Simulation summary

gas-phase reaction ZrCpCl3 → ZrCpCl2 + Cl
functional: ωB97M(2)//PBE0-D3(BJ)
remark: not checked against measurements
bond-breaking enthalpy at 298 K: 459.0 kJ/mol

gas-phase reaction AuMe(PEt3) → AuMe + PEt3
functional: r²SCAN-D4//PBE0-D3(BJ)
remark: this method missed its lab check
bond-breaking enthalpy at 298 K: 205.2 kJ/mol

gas-phase reaction Mo(PF3)4 → Mo(PF3)3 + PF3
functional: PBE0-D3(BJ)
remark: this method missed its lab check
bond-breaking enthalpy at 298 K: 152.5 kJ/mol
ΔrS(298 K, 1 bar): 168 J/(mol K)

the gas-phase reaction GaCl2(iPr-amd) → GaCl2 + iPr-amd, iPr-amd: N,N'-diisopropylacetamidinato
functional: PBE0-D3(BJ)
remark: not checked against measurements
bond-breaking enthalpy at 298 K: 402.2 kJ/mol
ΔrS(298 K, 1 bar): 201 J/(mol K)

gas-phase reaction AlH2(NiPr2) → AlH2 + NiPr2
functional: ωB97M-V//PBE0-D3(BJ)
remark: not checked against measurements
bond-breaking enthalpy at 298 K: 397.1 kJ/mol
ΔG (298 K, 1 bar): 343 kJ/mol
ΔG (500 K, 1 bar): 307 kJ/mol
ΔG (700 K, 1 bar): 272 kJ/mol

gas-phase reaction GaMe(OMe)2 → Ga(OMe)2 + Me
functional: r²SCAN-D4//PBE0-D3(BJ)
remark: not checked against measurements
bond-breaking enthalpy at 298 K: 290.8 kJ/mol

gas-phase reaction TaF4I → TaF4 + I
functional: ωB97M(2)//PBE0-D3(BJ)
bond-breaking enthalpy at 298 K: 266.4 kJ/mol

gas-phase reaction Al(NMe2)3 → Al(NMe2)2 + NMe2
functional: r²SCAN-D4//PBE0-D3(BJ)
remark: not checked against measurements
bond-breaking enthalpy at 298 K: 353.9 kJ/mol

the gas-phase reaction ZnH(OH) → ZnH + OH
functional: ωB97M(2)//PBE0-D3(BJ)
remark: not checked against measurements
bond-breaking enthalpy at 298 K: 434.3 kJ/mol

the gas-phase reaction ScCl2(NHMe) → ScCl2 + NHMe
functional: CCSD(T)//PBE0-D3(BJ)
remark: not checked against measurements
bond-breaking enthalpy at 298 K: 406.5 kJ/mol

gas-phase reaction BiCl2 → BiCl + Cl
functional: ωB97M-V//PBE0-D3(BJ)
remark: not checked against measurements; spin-orbit coupling is treated only roughly
bond-breaking enthalpy at 298 K: 259.9 kJ/mol
ΔG (298 K, 1 bar): 230 kJ/mol
ΔG (500 K, 1 bar): 209 kJ/mol
ΔG (700 K, 1 bar): 187 kJ/mol

the gas-phase reaction Si(OMe)3(OSiH3) → Si(OMe)2(OSiH3) + OMe
functional: CCSD(T)//PBE0-D3(BJ)
remark: not checked against measurements
bond-breaking enthalpy at 298 K: 525.7 kJ/mol

gas-phase reaction BF2(OH) → BF(OH) + F
functional: PBE0-D3(BJ)
remark: not checked against measurements
bond-breaking enthalpy at 298 K: 685.7 kJ/mol
ΔrS(298 K, 1 bar): 142 J/(mol K)

gas-phase reaction PF4 → PF3 + F
functional: r²SCAN-D4//PBE0-D3(BJ)
bond-breaking enthalpy at 298 K: 265.1 kJ/mol

gas-phase reaction Al(tfac)3 → Al(tfac)2 + tfac, tfac: trifluoroacetylacetonato
functional: PBE0-D3(BJ)
remark: not checked against measurements
bond-breaking enthalpy at 298 K: 403.1 kJ/mol
ΔrS(298 K, 1 bar): 218 J/(mol K)

gas-phase reaction SF4 → SF3 + F
functional: ωB97M(2)//PBE0-D3(BJ)
remark: not checked against measurements
bond-breaking enthalpy at 298 K: 392.0 kJ/mol

gas-phase reaction ReBr4 → ReBr3 + Br
functional: r²SCAN-D4//PBE0-D3(BJ)
remark: a ground state's spin is unsure
bond-breaking enthalpy at 298 K: 276.4 kJ/mol

the gas-phase reaction AlBr3(py) → AlBr3 + pyridine, py: pyridine
functional: CCSD(T)//PBE0-D3(BJ)
bond-breaking enthalpy at 298 K: 168.1 kJ/mol

gas-phase reaction Co(dmamp)2 → Co(dmamp) + dmamp, dmamp: 1-dimethylamino-2-methyl-2-propoxo
functional: ωB97M(2)//PBE0-D3(BJ)
remark: not checked against measurements; far from the other functionals
bond-breaking enthalpy at 298 K: 517.0 kJ/mol

the gas-phase reaction GeCl3(NMe2) → GeCl2(NMe2) + Cl
functional: CCSD(T)//PBE0-D3(BJ)
bond-breaking enthalpy at 298 K: 372.4 kJ/mol

the gas-phase reaction NHI2 → NHI + I
functional: ωB97M-V//PBE0-D3(BJ)
remark: not checked against measurements
bond-breaking enthalpy at 298 K: 127.2 kJ/mol
ΔG (298 K, 1 bar): 89 kJ/mol
ΔG (500 K, 1 bar): 63 kJ/mol
ΔG (700 K, 1 bar): 37 kJ/mol

gas-phase reaction Ge(NMe2)3(OH) → Ge(NMe2)2(OH) + NMe2
functional: CCSD(T)//PBE0-D3(BJ)
remark: not checked against measurements
bond-breaking enthalpy at 298 K: 319.9 kJ/mol

gas-phase reaction BMe2Cl → BMeCl + Me
functional: r²SCAN-D4//PBE0-D3(BJ)
remark: not checked against measurements
bond-breaking enthalpy at 298 K: 405.8 kJ/mol

gas-phase reaction GeCl3(OiPr) → GeCl3 + OiPr
functional: ωB97M-V//PBE0-D3(BJ)
remark: not checked against measurements
bond-breaking enthalpy at 298 K: 358.8 kJ/mol
ΔG (298 K, 1 bar): 303 kJ/mol
ΔG (500 K, 1 bar): 263 kJ/mol
ΔG (700 K, 1 bar): 223 kJ/mol